Computed values

WPd3 (space group I4/mmm), pair: Pd W / a learned potential / cost of the cheapest exchange of two atoms by a learned potential, in cells that it relaxed and DFT didn't 0.01 eV / height of the lowest other order in the smallest cells, or in any if it lies clearly below the crystal, by a learned potential, in cells that it relaxed and DFT didn't -41 meV per atom
Al6Zn2Cu4Th (space group Immm) / r2SCAN+rVV10 / volume 15.0 Å³ per atom
AgTa18Ge11 (space group C2), (110) facet / r²SCAN / surface energy 1.76 J/m²
Y4CO3 (space group P2/c) / r2SCAN, for its lowest face / surface energy 1.13 J/m² / work function 2.72 eV
PtLa2CaO6 (space group P2_1/c) / r2SCAN+rVV10 / shear modulus 59 GPa / Young's modulus 157 GPa
BeFe5 (space group Cmmm), (131) facet / r²SCAN (remark: on (131), next to Fe) / barrier to splitting gaseous N2 in r2SCAN 0.15 eV / barrier to splitting adsorbed N2 in r2SCAN 1.17 eV / transition-state energy for splitting N2 in r2SCAN 0.148 eV / energy of N2's fragments side by side in r2SCAN -1.47 eV
Zr2H3 (space group P4_2/mcm) / r²SCAN / volume 10.9 Å³ per atom
rhombohedral Fe-I boracite (Fe3B7O13I) / HSE06 / computed band gap 4.10 eV
Ir2ScLu (space group P4/mmm) / r²SCAN / shear modulus 61 GPa / Young's modulus 164 GPa
AlGaBaTe4 (space group P4/nbm), (100) facet / RPBE (remark: relaxed again to a volume 10% larger than its try's) / adsorption energy of H by RPBE 1.18 eV
V8C7 (space group P4_332) / r²SCAN / shear modulus 190 GPa / Young's modulus 458 GPa
BaCu2SnSe4 (space group Ama2) / a search for surface states (r2SCAN) (remark: may differ on a face or cut of like energy) / computed part of the gap that surface states fill 0.76 eV
Sm2Se2S (space group Pnma) / r2SCAN+rVV10 / density 6.67 g/cm³ / energy above competing phases -12 meV/atom
GaIrHf (space group P-62m) / PBEsol / mean surface energy of the equilibrium shape 2.02 J/m² / flatness of the equilibrium shape 1.257 / elongation of the equilibrium shape 1 / sphericity of the equilibrium shape 0.95 / formation energy of a 5 nm particle -0.586 eV per atom
h-BN (space group P63/mmc), Cd on B's site / the study of a defect in DD-RSH-CAM (with r2SCAN+rVV10's lattice and size correction) / defect's donor level by DD-RSH-CAM, below the conduction-band bottom 4.76 eV / defect's acceptor level by DD-RSH-CAM, above the valence-band top 3.14 eV / defect's deepest level by DD-RSH-CAM, from the nearer band edge 3.14 eV
Na2UTiO6 (space group P21/c) / HSE06 / computed band gap 3.69 eV
Co2Fe2Ge (space group R-3m) / r²SCAN / computed band gap 0.00 eV
BiY3Te2 (space group Immm), (103) facet / learned potential, on a structure that it relaxed and DFT didn't / adsorption energy of OH by a learned potential, on a structure that it relaxed and DFT didn't -1.67 eV
zinc blende ZnTe, (211) facet / r²SCAN / surface energy 0.48 J/m² [experiment: ZnTe (F-43m): surface energy 0.56 J/m² ((110) face, fracture energy, fracture experiments)]
Au4Pd4Hf (space group I4/mmm), (210) facet / RPBE / work function 4.57 eV
Zn2AuCs (space group R3m) / rev-vdW-DF2 / density 6.58 g/cm³ / energy above competing phases -3 meV/atom / states at Fermi level 0.40 per eV per atom
Sc3Se (space group P-6m2) / r²SCAN / volume 23.5 Å³ per atom
Li2SiOS2 (space group Cmc2_1) / r²SCAN / flatness of the equilibrium shape 1.89 / share of the equilibrium shape on its main form of face 44 % / mean surface energy of the equilibrium shape 0.33 J/m² / formation energy of a 5 nm particle -1.672 eV per atom
Al3AgAs2Te2 (space group Cmm2) / r2SCAN+rVV10 / volume 26.2 Å³ per atom